| Crystal | Space group | Case | expt. | Theory | Remark | Result |
|---|---|---|---|---|---|---|
| monoclinic ordered Ba0.5Ca0.5N2 | #5 | point defect O_{N} (site 2 of 2), 1 in 16 | - | vdW-DF-C09 | - | density of states within about 0.4 eV of the Fermi energy 0.479 states/eV per atom |
| orthorhombic Pd5Cu2Sb | #69 | point defect Ni_{Cu}, 1 in 8 | - | PBEsol | - | energy of substitution 0.62 eV |
| tetragonal Ta2Al(1 0 1) | #140 | 9.9 Å film | - | r2SCAN+SOC | - | specific surface energy 2.57 J/m2 |
| orthorhombic ordered V7W0.5Mo0.5 | #65 | neutral point defect W_{V} (site 2 of 6), 32-atom cell | - | r2SCAN | - | average nearest-neighbor outward relaxation at the defect site 0.019 Å; maximum host-atom displacement 0.041 Å |
| triclinic TiAl7O12 | #1 | - | - | PBEsol | - | largest local magnetic moment (spin contribution) 0.850 Bohr magnetons; energy relative to the composition-weighted average of Al2O3 and Ti2O3 in their Pbcn forms 39.02 meV per atom |
| hexagonal Ni2SnSb(11-20) | #187 | 3.9 Å film | - | r2SCAN+rVV10 | - | WF 4.66 eV |
| rhombohedral Li2AgBiCl6 | #146 | point defect Si_{Bi}, 1 in 4 | - | HISS | doubtful | computed largest Eg near the Fermi energy 2.356 eV |
| tetragonal TaN | #109 | neutral point defect Vac_{N}, 36-atom cell | undoped TaN (ε, hexagonal B35): band gap 0 eV (a metal, no gap) | HSE06 | - | computed largest Eg near the Fermi energy 0.213 eV; computed E_gap (HOMO-LUMO) 0.213 eV; net μ_spin per cell 1 Bohr magnetons; largest local magnetic moment (spin contribution) 0.125 Bohr magnetons |
| InGaAl3Sb5 | Cm | (010) surface, 8.8 Å film | - | LDA | - | electron affinity χ 4.02 eV |
| hexagonal Ca2VIr3(10-10) | #194 | 9.5 Å film | - | PBEsol | - | density of states within about 0.2 eV of the Fermi energy 0.680 states/eV per atom |
| tetragonal HfV2Ga4 | #139 | - | - | HSE06 | - | density of states within about 0.4 eV of the Fermi energy 0.307 states/eV per atom |
| rhombohedral Cu2MoBr6 | #148 | - | - | LDA | - | density of states within about 0.2 eV of the Fermi energy 0.490 states/eV per atom; degree of spin polarisation around EF 99.47 %; largest local magnetic moment (spin contribution) 1.648 Bohr magnetons |
| monoclinic Pb2CN2BrCl | #8 | - | - | GLLB-SC | - | hole effective mass (harmonic mean over directions) 0.713 m₀ |
| tetragonal Pt2CoAl3 | #123 | - | - | PBEsol | - | spectral reflectance at 589 nm 48.88 %; refractive index at 589 nm 2.892; k (589 nm) 2.735; refractive index at 193 nm 2.238; k (193 nm) 2.151 |
| SrMnZrN3 | P21/m | - | - | PBEsol | - | B0 105 GPa |
| cubic ScHfIrCu(1 1 0) | #216 | 4.5 Å film | - | vdW-DF3-opt2 | - | density of states within about 0.2 eV of the Fermi energy 0.964 states/eV per atom |
| rhombohedral LaRh2NiGa4 | #166 | neutral point defect Vac_{La}, 32-atom cell, from the pure elements | - | HSE06 | doubtful: it includes the strain energy of another functional's geometry | formation energy E_f 3.81 eV |
| monoclinic TaMoSiC3 | #8 | - | - | r2SCAN+D3(BJ)-ATM | - | computed band-gap energy 0.00 eV |
| Ni5GaSe2 | - | neutral point defect Vac_{Se} in a sheet, 32-atom cell | - | r2SCAN | - | vertical distance between the top and bottom atoms 6.444 Å; average nearest-neighbor outward relaxation at the defect site -0.017 Å; maximum host-atom displacement 0.045 Å |
| orthorhombic TiSe | #62 | - | - | PBEsol | - | density of states within about 0.4 eV of the Fermi energy 0.615 states/eV per atom |
| wurtzite CdTe | P63mc | Co substituting for Cd, 1 in 18 | - | HSE06 | - | net μ_spin per cell 3 Bohr magnetons; largest local magnetic moment (spin contribution) 2.505 Bohr magnetons |
| Hf2Nb2Zn | I4/mmm | (110) surface, 9.4 Å film | - | optPBE-vdW | - | WF 4.58 eV |
| trigonal In2Ga4As3Sb3(10-10) | #157 | 12.7 Å film | - | PBEsol | - | electron affinity χ 4.05 eV |
| monoclinic Al2B2PSb2As | #8 | - | - | r2SCAN | - | density of states within about 0.4 eV of the Fermi energy 0.093 states/eV per atom; energy relative to the composition-weighted average of Al2B2PAs3 and Al2B2PSb3 in their Cm forms 87.80 meV per atom |
| trigonal Ba2Sr7 | #162 | neutral point defect Ba_{Sr} (next to 6 Ba and 6 Sr), 27-atom cell | - | r2SCAN | - | average nearest-neighbor outward relaxation at the defect site 0.024 Å; maximum host-atom displacement 0.033 Å |
| monoclinic Sr2Sc2O5 | #12 | - | - | PBEsol | - | shear sound speed (polycrystalline) 3.173 km s⁻¹; Debye temperature (elastic) 431.8 K |
| monoclinic In2AlAs2Sb | #12 | - | - | vdW-DF2 | - | density of states within about 0.4 eV of the Fermi energy 0.455 states/eV per atom |
| tetragonal Ti5AlSb2(1 0 1) | #140 | 4.6 Å film | - | HSE06 | - | density of states within about 0.2 eV of the Fermi energy 0.777 states/eV per atom |
| SrCuInSeS2 | Cmc21 | - | - | r2SCAN | - | enthalpy of formation -1.14 eV per atom |
| cubic Y2CoZn(1 1 0) | #225 | 7.2 Å film | - | r2SCAN+rVV10 | - | density of states within about 0.2 eV of the Fermi energy 0.842 states/eV per atom |
| Eu2Zn3In | Cm | - | - | PBEsol | doubtful | density of states within about 0.4 eV of the Fermi energy 2.258 states/eV per atom |
| monoclinic YScIn2N4 | #11 | point defect La_{Y}, 1 in 4 | - | WC | doubtful: it includes the strain energy of another functional's geometry | energy of substitution 1.40 eV |